compound & case & method & remark & result \\
\hline
clean Si(001)-2×1 & band of the antisymmetric Ge-H stretch of GeH3 bonded to Ge (2 modes per cell) at the reacting site after the step GeH4(g) → GeH3* + H* (at neighbouring atoms of two dimers in one row (bare Ge and bare Ge)), 2.4 nm² cell & rev-vdW-DF2 & the product may have lower forms & harmonic wavenumber (intensity-weighted mean) 2078 cm-1 \\
(101) surface of α-cristobalite SiO₂ with 4.9 Q³ silanols/nm² & band of the O-H stretch of weakly hydrogen-bonded OH bonded to Si (the lower in wavenumber of 2 such; one mode per cell) at the reacting site after the step O-H* + MoOCl4 → O-MoOCl3* + HCl, slab model with a cell area of 1.6 nm² & rev-vdW-DF2 & such values missed their lab check in r2SCAN+rVV10; the product may have lower forms & harmonic wavenumber 3521 cm-1 \\
β-Si₃N₄(0001) with 6.0 NH₂/nm² and 6.0 NH/nm² & band of the N-H stretch of hydrogen-bonded NH2 bonded to Hf and Si (one mode per cell) at the reacting site after the step N-HfCl3* + NH3 → N-HfCl2(NH2)* + HCl (earlier: HfCl4 binds at N-H and loses Cl as HCl), slab model with a cell area of 1.5 nm² & r2SCAN+rVV10 & such values missed their lab check in r2SCAN+rVV10; the product may have lower forms & harmonic wavenumber 3194 cm-1; harmonic wavenumber with D in place of H 2321 cm-1 \\
ferroelectric orthorhombic HfO₂ & C-for-O substitution paired with a Ti-for-Hf substitution, charge -2, at a 4-fold site of O, C1 symmetry, local vibrational mode: the only one, mainly a stretch of Ti-C & PBEsol at r2SCAN's lattice & its lab check passed, but had no case like this & harmonic wavenumber 867 cm-1 \\
alpha-Al₂O₃ & C-for-Al substitution paired with a C-for-O substitution, charge +3, C1 symmetry, local vibrational mode: the 2nd highest of 4, mainly a stretch of O-C & HSE06 at r2SCAN's lattice & its lab check passed, but had no case like this; the structure may be metastable in r2SCAN & harmonic wavenumber 1139 cm-1 \\